DFT results

Within r2SCAN+rVV10 on r2SCAN geometries, (001) cleavage through a layer of substitutional N on Si sites in MoSi<sub>2</sub> (molybdenum disilicide) (space group I4/mmm) (C11b structure, 2.44 N per nm² or 1 per 4 primitive cells of the plane, charge-neutral cell, cleaved between atomic planes 1.33 Å apart, Si-terminated on both sides) (remark: not checked against measurements) is found to have a change in relaxed work of separation per N atom (bulk-to-surface segregation energy, negative if embrittling) of -2.64 eV, a relative change in relaxed W<sub>sep</sub> vs. the pure crystal of -18.9 % and a relaxed cleavage energy (sum over both faces) of 4.44 J m⁻².

Within r2SCAN+rVV10, a parallel bilayer of CdI2-type PbCl2 with its upper layer shifted 5/12 of the cell's long diagonal from AbC CaB stacking (sites lettered from the bottom, anions upper-case, AbC AbC at 1/3) (remark: not checked against measurements) is found to have a relative stacking energy (AbC AbC taken as zero) of 11.14 meV per unit cell and a spacing of the atomic planes bounding the van der Waals gap of 2.863 Å.

A surface Hf atom (bonded to 7 O and H; 3.7 Å below the adsorbate-free surface's top heavy atom) beside intact adsorbed AlHMe2 on amorphous HfO<sub>2</sub> surface with OH at an areal density of 6.7 nm⁻² (adsorbed at a surface density of 0.84 × 10¹⁴ per cm²) was studied in r2SCAN ΔSCF on r2SCAN+rVV10 geometries (remark: its lab check passed, but had no case like this; one small patch, and a learned potential made the glass; less sure for a transition metal in a compound), where its Hf 4f7/2 chemical shift referenced to the substrate's own Hf 4f7/2 line equals 0.33 eV, its Hf 4f7/2 CLS in the initial-state approximation, relative to the substrate peak equals 0.41 eV and its final-state component of the Hf 4f7/2 CLS (referenced to the substrate line) equals -0.08 eV.

Within DFT-LDA, a bilayer of GaSe-type Ga2SeTe (Te-Ga-Ga-Se from the bottom) on ZrSe2 in AbC CbbC stacking (site letters run upward, cations lowercase and anions uppercase, layers constrained to equal in-plane lattice constants) (remark: not checked against measurements; rough, as the gap is nearly or fully closed) is found to have an energy relative to AbC AccA stacking of 88.32 meV per unit cell, a spacing of the atomic planes bounding the van der Waals gap of 3.722 Å and an out-of-plane potential difference (top minus bottom, in vacuum) of 197.8 mV.

An O atom (bonded to 1 In, 1 Ga and 2 Zn; 3.74 Å from the defect) at an O vacancy (charge +2; the missing O was bonded to 1 Ga and 3 Zn; nearest metals Zn at 1.7 Å, Zn at 2.4 Å, Ga at 2.4 Å, Zn at 3.0 Å and Ga at 3.3 Å) in amorphous phase of In-Ga-Zn-O with 1:1:2 cation stoichiometry was studied in LAK on r2SCAN geometries (remark: such values missed their lab check; a learned potential made the glass; includes a lasting rearrangement of the glass), where its ¹⁷O C_Q equals -3.03 MHz.

Within optB88-vdW//rev-vdW-DF2, the dissociation of adsorbed SiH<sub>2</sub>Cl<sub>2</sub> into adsorbed SiHCl<sub>2</sub> and H on the Cl-covered, Si-terminated NbSi<sub>2</sub>(10-12) surface (9.1 Cl nm⁻²) (lateral cell area: 1.53 nm²) (remark: the same calculation in rev-vdW-DF2 missed its lab check on clean surfaces' barriers; the layer has a lower arrangement that the search missed; the surface itself rearranges; counts from the reactant's rearranged layer; the top may be too high, as its layer is in a higher form than the reactant's; the search may have missed a lower arrangement of the layer; may include a further rebuilding of the surface; the barrier may be far too high, as the top wasn't joined to the reactant; any barrier to entering the layer is left out; no saddle, as the path falls straight to the products) is found to have an E<sub>a</sub>,app along the proposed path (gas-phase reactant as reference) of 1.04 eV.

Within transition-state theory on PBEsol, an individual W adatom on Cu(111) in the presence of 0.25 ML of coadsorbed S (remark: not checked against measurements; the added element's arrangement is assumed; the prefactor is assumed, and may be tenfold off) is found to have a per-path rate constant for hopping in the lowest-barrier direction at 25 °C of 8.5e-19 s⁻¹, a per-path rate constant for hopping in the lowest-barrier direction at 100 °C of 1.7e-12 s⁻¹, a per-path rate constant for hopping in the lowest-barrier direction at 250 °C of 2.8e-05 s⁻¹ and a per-path rate constant for hopping in the lowest-barrier direction at 400 °C of 0.30 s⁻¹.

Ga<sub>Al</sub>–H<sub>i</sub> in α-alumina (spin magnetic moments of 0 and 1 μB in charge states +1 and 0, respectively, metastable in charge state 0) was studied in DD-r2SCAN (remark: one charge is never the lowest (negative U)), where its configuration coordinate displacement ΔQ for the +1/0 transition equals 2.52 amu^½ Å and its largest atomic displacement between the +1 and 0 charge states equals 0.50 Å.

the Ge-Sn oxidation reaction of GeH<sub>2</sub>(OH)-SnH<sub>3</sub> (a molecular model of GeSn) with aqueous peroxyacetic acid (one-step oxidation pathway at c<sub>etchant</sub> = 1 M, model with 3 additional explicit H₂O) was studied in PBE0-D3(BJ)/SMD//B3LYP-D4 (remark: this method missed its lab check; another saddle is lower in this method), where its log10 of the Eyring rate constant per bond (s⁻¹) at 25 °C and 1 M etchant equals -6.1.

gaseous MgPh2 (name: diphenylmagnesium) was studied in r2SCAN-D4//ωB97X-D3(BJ) (remark: not checked against measurements), where its vertical ionization potential equals 7.94 eV, its AIE equals 7.57 eV, its adiabatic EA equals 0.74 eV and its VDE (anion) equals 1.27 eV.

Within RPBE ΔSCF on r2SCAN+rVV10 geometries, a C atom (in C12H35HfN4; bonded to 3 H and C; one of 4 alike) of reacted Hf(NEtMe)4 (turned into C12H35HfN4 (with H3 from the slab, on O)) on fully oxygen-covered TiN(111), with the O adatoms extending the N sublattice and a third of them carrying H (adsorbed at a surface density of 0.62 × 10¹⁴ per cm²) (remark: not checked against measurements; an idealized termination; other products may be lower; the hole is probably overscreened in this small cell) is found to have a core-level C 1s binding-energy shift (relative to C bonded to 3 H and C in gaseous Hf(NEtMe)4, after adding the adsorbate-free surface's work function) of -0.39 eV.

NH<sub>3</sub>-induced Si-Cl cleavage in Si(SiH<sub>3</sub>)<sub>3</sub>-Cl (halogen-etched Si cluster model, aqueous) (3 added explicit waters, c(etchant) = 1 mol/L, along the associative path) was studied in ωB97M-V/C-PCM//B3LYP-D4 (remark: this method missed its lab check; no saddle was found, so a constrained structure stands in for it), where its ΔG of TS2 vs. separated reactants (Si–Cl cleavage, 25 °C) equals 32.3 kJ/mol.

Within PBEsol on r2SCAN geometries, Os diffusion via vacancies in TiSi<sub>2</sub> (titanium disilicide) (space group Fddd) (occupying the Ti lattice site, associated with a missing Ti atom, lattice constants in the order c > b > a) (remark: the same calculation in r2SCAN missed its lab check) is found to have an extrinsic diffusion activation energy (fixed vacancy concentration) of 4.25 eV.

interstitial O near the interface of amorphous La2O3 on amorphous SiO2 (4.4 Å into the amorphous La2O3 from interface 1, bonded to 2 La + 1 Si at charge +2, bonded to 2 La + 1 Si at charge -2) was studied in HISS (remark: one site in one model; includes a wider rearrangement of the stack; the defect moves or rebonds away from this site; its depth differs with its charge; the same calculation in HSE06 missed its lab check), where its defect effective U parameter centered on charge state -1 equals -1.48 eV.

F_O in a-InGaZnO<sub>4</sub> (cooling rate 3 K/ps) (O site originally coordinated by Ga (1.82 Å), Zn (1.91 Å) and In (2.07 Å)) was studied in HISS (remark: a learned potential made the glass; not checked against measurements; one site in one model), where its Fermi level, counted upwards from the conduction band minimum, at which the ion takes two electrons and parts into a neutral O vacancy and a distant ion (charge +1) equals 0.33 eV.

Within r2SCAN with semicore states, a Zn atom (bonded to 4 O at 1.94 to 2.00 Å) in amorphous In-Zn-O with In:Zn = 1:2 (quenched structure 3, no defects) (remark: such values missed their lab check; a learned potential made the glass) is found to have a C_Q (e²qQ/h) of ⁶⁷Zn of -7.1 MHz.

a regular Si-O bond near the interface of HfO2/nitrided SiO2 on Si(001) (1.4 Å into the amorphous SiO2 from interface 2, the first interface of SiO2 with HfO2, total charge 0, reaction: Si-O + H2 → Si-H + H-O) was studied in r2SCAN+rVV10 (remark: one path at one site in one model; an end point may not be fully relaxed; not checked against measurements), where its reverse reaction barrier equals 0.52 eV.

Within HSE06 ΔSCF on r2SCAN+rVV10 geometries, a C atom (bonded to H and 2 C, and to Mg of the surface) of intact adsorbed hexafluoroacetylacetone (enol) on clean MgO(100) (adsorbed at a surface density of 0.71 × 10¹⁴ per cm²) (remark: not checked against measurements; at best metastable, as a reacted form is lower; a bond of the surface opens) is found to have a C 1s BE shift from C bonded to H and 2 C in Hhfac vapor of -3.27 eV.

GaP (F-43m) with O on 3.12% of the P sites (7.7×10²⁰ cm⁻³) (periodic array of neutral dopants, at the undoped r2SCAN lattice, no spin-orbit coupling) was studied in TASK on r2SCAN geometries (remark: not checked against measurements), where its calculated mean energy of the minority-spin in-gap impurity band above the valence band maximum equals 1.91 eV, its calculated bottom of the in-gap minority-spin impurity band, measured from the valence band maximum equals 1.46 eV, its calculated E<sub>top</sub> − E<sub>VBM</sub> of the minority-spin in-gap impurity band equals 2.04 eV, its fractional occupancy of the in-gap impurity band in the minority-spin channel equals 7 %, its in-gap IB weight on O (minority spin, ↓) equals 8 % and its projection of the spin-down (minority) in-gap impurity band onto the atoms adjacent to O equals 37 %.

The reaction Si-Si + NH3 → Si-NH2 + H-Si of one molecule with one Si-Si bond in glassy SiO_x at x = 1.75 (Si<sub>40</sub>O<sub>70</sub> structural model) (reactants, molecule in place by a typical 2.35 Å Si–Si bond, attacked Si bonded to 3 O and 1 Si, the Si that leaves bonded to 3 O and 1 Si at 102°, 103° and 132° to the bond) was studied in r2SCAN+rVV10 (remark: the glass is a bond-switching model), where its distance between the attacked and leaving Si atoms equals 2.33 Å, its distance between the attacked Si and the N of the molecule equals 3.34 Å, its distance of the transferred hydrogen atom from the molecule's nitrogen atom equals 1.02 Å and its separation between the departing silicon and the hydrogen being transferred equals 3.09 Å.

Within DD-PBE0 on HSE06 geometries, N<sub>O</sub>–Li<sub>i</sub> in alpha-quartz silica (space group P3<sub>2</sub>21) (charge -1, spin 1/2, about C1 symmetry, nucleus: Li with 3 O at 1.85 to 2.10 Å, 1 N at 1.89 Å and 1 Si at 2.51 Å, part of the defect, 2.7 Å from the atom with the most spin) (remark: this charge is never the stable one) is found to have an a<sub>iso</sub>(⁷Li) of 1.48 MHz, an anisotropic ⁷Li hyperfine constant b (A∥ = a + 2b) of 0.85 MHz, a quadrupole coupling constant χ(⁷Li) of 0.27 MHz and a spin density integrated over the atom's Voronoi cell of 0.004 electrons.

The (110) surface of TaN (space group Fm-3m) (15.5 Å slab, a cut that shares one atomic plane's atoms between the two sides, with N outermost on one side and Ta on the other, reconstructed in a cell of 3.11 × 8.79 Å) was studied in r2SCAN meta-GGA (remark: in r2SCAN the structure is unstable, or nearly so, even before it's strained; may depend on the slab's thickness; r2SCAN probably overstates the clean faces' magnetism; the clean faces are a reconstruction, which may need heat to form; the slab may have begun to change phase, so it may depend on the thickness; the slab has begun to turn into another phase), where its work function Φ (on the side cut with N outermost) equals 5.38 eV and its work function Φ (on the side cut with Ta outermost) equals 3.81 eV.

the H-decorated •Ge≡Ge_3 center in the near-interface region of a GeO<sub>2</sub>/Ge(001) stack (at a depth of 0.8 Å in the Ge from interface 1) was studied in HISS (remark: one site in one model; a lower structure may be missing; not checked against measurements), where its energy required to remove the H atom to a free neutral atom at fixed defect charge 0 equals 3.15 eV, its BE relative to gas-phase atomic H (E<sub>F</sub> − E<sub>V</sub> = 0 in Ge, positive = favorable binding) equals 3.15 eV, its dissociation energy to release a free H atom with the Fermi level at midgap of Ge (positive if bound) equals 3.00 eV and its H detachment energy to a free atom (electron chemical potential at the Ge conduction band bottom, positive if bound) equals 2.54 eV.

A surface Ti atom (bonded to 5 O, and to N of the adsorbate; 0.7 Å below the adsorbate-free surface's top heavy atom) beside the adsorbed product of the step Hf(NMe2)3* → Hf(NMe2)2* + NMe2* (earlier: Hf(NMe2)4 dissociates at its bond to NMe2) on clean anatase TiO<sub>2</sub>(101) surface (adsorbed at a surface density of 0.86 × 10¹⁴ per cm²) was studied in r2SCAN on r2SCAN+rVV10 geometries (remark: the product may have lower forms; less sure, as electrons probably drifted into a level that the hole pulls down), where its Bader charge of Ti with the core hole (hole charge included) equals 2.00 e.